First-principles data

At the PET-MAD-S 1.6 (machine-learned potential) level, rhombohedral In4AlPSb4 (R3m) (same cell size and shape as Ga4AlPSb4) (remark: without LO-TO splitting) shows a highest phonon wavenumber at q = 0 (without LO–TO splitting) of 368 cm^-1.

According to optB86b-vdW, cubic HfNiCuIn (F-43m) has an E_form of -0.3 eV atom⁻¹.

At the DFT (PBEsol) level, orthorhombic Ba2MgP2 (Cmc21) (remark: doubtful) shows a mean high-frequency relative permittivity of 8.987, a lattice thermal conductivity (κ_xx + κ_yy + κ_zz)/3 at 300 K of 2.759 W/m-K, a κ_l,avg (300 K, no isotope scattering) of 2.784 W/m-K and a long-wavelength refractive index n_∞ averaged over polarisation directions of 2.998.

At the HSE06 hybrid DFT level, TiMo3N4 (P-3m1) shows a cell volume per atom of 10 A^3/atom.

According to PET-MAD-S 1.6 (machine-learned potential), orthorhombic HfTiNb8 (Cmmm) has a transverse wave speed c_T in a polycrystalline solid of 1.303 km/s and a Debye temperature Θ_D from the average sound velocity of 166.9 K.

According to DFT (PBEsol), tetragonal AgGaI4 (I-4) has a bulk modulus K of 8 GPa.

According to GFN1-xTB (tight binding), tetragonal SnGe3Si6 (I-4m2) (remark: without LO-TO splitting) has a highest phonon wavenumber at q = 0 (without LO–TO splitting) of 461 cm^-1.

At the HSE06 hybrid DFT level, tetragonal LaMnRuP2 (I-4m2) shows a cell volume per atom of 16 A^3/atom.

According to DFT (PBEsol), InAlPSb (P2221) (remark: doubtful: the gap is so narrow that the bands may be inverted) has a reciprocal of the direction-averaged inverse hole effective mass of 0.115 mₑ.

According to r2SCAN meta-GGA, In2CoNiSb2 (R3m) has a cell volume per atom of 20 A^3/atom.

According to HSE06 hybrid DFT, rhombohedral RbSnAs (R3m) has a lowest zone-center optical phonon frequency (negative if imaginary) of 58.58 cm^-1.

At the DFT (PBEsol) level, CsC2N2Br (R-3m) (remark: without LO-TO splitting) shows a highest phonon wavenumber at q = 0 (without LO–TO splitting) of 2136 cm^-1.

According to r²SCAN+D3(BJ)-ATM, tetragonal In5GaS8 (I-4) (-1% [110] uniaxial strain) has a cell volume per atom of 23 A^3/atom.

According to DFT (PBEsol), NaCuHgSiSSe3 (P1) has a VRH shear modulus G of 14.51 GPa, a Young's modulus E in the Hill approximation of 39.34 GPa, a ν_H of 0.355, a longitudinal wave velocity of the polycrystalline aggregate of 3.546 km/s and a transverse wave speed c_T in a polycrystalline solid of 1.679 km/s.

At the TM level, trigonal LaScN2 (P3m1) (remark: doubtful: it includes the strain energy of another functional's geometry) shows an E_form of -1.5 eV atom⁻¹.

According to HSE06 hybrid DFT, orthorhombic CoPtCu (Imm2) has a magnetic moment of 0.9 Bohr magnetons per atom.

At the HISS level, hexagonal ZrNbRuN3 (P6322) shows a theoretical bandgap energy of 0.0 eV.

According to HSEsol, monoclinic ScHfTi2C4 (P2/m) has a theoretical bandgap energy of 0.0 eV.

According to r2SCAN meta-GGA, Al2BP3 (Imm2) has a cell volume per atom of 17 A^3/atom.

At the PET-MAD-S 1.6 (machine-learned potential) level, In2Al3Sb5 (Imm2) shows a cell volume per atom of 32 A^3/atom.

At the rSCAN level, trigonal Pt2CuAl3 (P-3m1) shows a cell volume per atom of 14 A^3/atom.

According to HSE06 hybrid DFT, tetragonal AgGaGeO4 (I-4) has a theoretical bandgap energy of 2.9 eV.

At the HSE06 hybrid DFT level, tetragonal ScZr3Ge2 (P-4m2) shows a theoretical bandgap energy of 0.0 eV.

At the rVV10 level, BaGaAlSe4 (P4/nbm) (remark: doubtful: it includes the strain energy of another functional's geometry) shows an E_form of -1.2 eV atom⁻¹.

According to r²SCAN+D3(BJ), InSbSTe2 (C2/m) has an E_form of -0.4 eV atom⁻¹.

At the PBEsol+D3 level, orthorhombic In2SbPS6 (Pmn21) shows a reciprocal of the direction-averaged inverse hole effective mass of 1.074 mₑ.

At the r2SCAN meta-GGA level, ZrTiO2 (P321) shows a cell volume per atom of 12 A^3/atom.

At the PET-OMat-S (machine-learned potential) level, trigonal Pb2SnSTe2 (P3m1) (+1.6% (0001) biaxial strain) shows a cell volume per atom of 32 A^3/atom.

According to r²SCAN+D3(BJ), monoclinic Mg2V2I3Br5 (Cm) (remark: not the ground state) has a mean interatomic distance between iodine and its 3 nearest neighbouring atoms of 2.840 angstrom and a mean interatomic distance between bromine and its 3 nearest neighbouring atoms of 2.677 angstrom.

According to optPBE-vdW, tetragonal MgScCu (I4mm) has a C13 of 45.87 GPa, a C33 of 83.11 GPa, a C44 of 44.74 GPa, an unscreened plasma energy averaged over polarisation directions of 5.074 eV, an intraband plasma frequency ω_p (E ∥ ab) of 5.058 eV and a Drude plasma frequency for light polarized along c of 5.107 eV.

According to r2SCAN meta-GGA, Zr3GeO8 (P-43m) has an E_form of -3.3 eV atom⁻¹.

According to HISS, tetragonal Nb4Ru3Al (P4/mmm) has a theoretical bandgap energy of 0.0 eV.